[r2SCAN+U+rVV10] AsF8Mn (space group C2, monoclinic): net magnetic moment = 0.0 μB per atom
[DFT (r2SCAN)] Hf6NiTe2 (space group P-62m, hexagonal): net magnetic moment = 0.0 μB per atom
[r2SCAN+D4] BH7Zr (space group P6_3mc, hexagonal): net magnetic moment = 0.0 μB per atom
[DFT (PBE)] LaSe3 (space group Pm-3m): net magnetic moment = 0.0 μB per atom
[DFT (r2SCAN)] YbCuAl2 (space group R-3m): net magnetic moment = 0.0 μB per atom
[DFT (r2SCAN)] BaS8Ti6 (space group P-6, hexagonal): net magnetic moment = 0.0 μB per atom
[DFT (r2SCAN)] La2O12U3 (space group P-3m1, trigonal): net magnetic moment = 0.0 μB per atom
[DFT (r2SCAN)] AsNaRh (space group P2_1/c, monoclinic): net magnetic moment = 0.0 μB per atom
[DFT (PBE)] Al2S4Zn (space group I-4, tetragonal): net magnetic moment = 0.0 μB per atom
[DFT (PBE)] Cs3GdI6 (space group P-31c, trigonal): net magnetic moment = 0.7 μB per atom
[DFT (PBE)] PbWO4 (space group P3121): net magnetic moment = 0.0 μB per atom
[r2SCAN+U] Ba3CoFeO7 (space group Cm, monoclinic): net magnetic moment = 0.0 μB per atom
[DFT (PBE)] BBeW (space group P6_3/mmc, hexagonal): net magnetic moment = 0.0 μB per atom
[DFT (r2SCAN)] Al2As2KNi4 (space group I4/mmm, tetragonal): net magnetic moment = 0.0 μB per atom
[DFT (PBE)] CoTi3Zn2Zr3 (space group P-62m, hexagonal): net magnetic moment = 0.0 μB per atom
[DFT (r2SCAN)] LiMn2O6Ru (space group R3, rhombohedral): net magnetic moment = 0.1 μB per atom
[r2SCAN+U] LiO5SiV (space group P2_1/m, monoclinic): net magnetic moment = 0.0 μB per atom
[DFT (r2SCAN)] ordered Ge0.2Si0.8 (space group I4_1/a, tetragonal): net magnetic moment = 0.0 μB per atom
[DFT (r2SCAN)] Ba2Mn2NiO5 (space group I-4m2, tetragonal): net magnetic moment = 0.0 μB per atom
[r2SCAN+rVV10] BaO3Te (space group P2_1/m, monoclinic): net magnetic moment = 0.0 μB per atom
[rev-vdW-DF2] LaRuSi (space group P4/nmm, tetragonal): net magnetic moment = 0.0 μB per atom
[DFT (r2SCAN)] LiO4Rb2V (space group I-4, tetragonal): net magnetic moment = 0.0 μB per atom
[HSEsol] AuBeRbS2 (space group Fmmm, orthorhombic): net magnetic moment = 0.0 μB per atom
[r2SCAN+rVV10] CsLu5Se8 (space group Immm, orthorhombic): net magnetic moment = 0.0 μB per atom
[DFT (r2SCAN)] CoS (space group P4_2/mmc, tetragonal): net magnetic moment = 0.0 μB per atom
[DFT (PBEsol)] InPd6Sm (space group I4/mmm, tetragonal) (remark: 4f moments left out): net magnetic moment = 0.0 μB per atom
[DFT (r2SCAN)] B2LiRu2 (space group I4/mmm, tetragonal): net magnetic moment = 0.1 μB per atom
[DFT (r2SCAN)] Ca2Na3Ru2Si2 (space group I4/mmm, tetragonal): net magnetic moment = 0.0 μB per atom
[DFT (r2SCAN)] CeLiNi (space group Pnma, orthorhombic) (remark: the magnetic order is undecided): net magnetic moment = 0.3 μB per atom
[r2SCAN+rVV10] AsMn2NaTe (space group P4mm, tetragonal): net magnetic moment = 0.0 μB per atom
[DFT (r2SCAN)] BBeTa4 (space group P4/nbm, tetragonal): net magnetic moment = 0.0 μB per atom
[DFT (r2SCAN)] F6InSc (space group Imma, orthorhombic): net magnetic moment = 0.0 μB per atom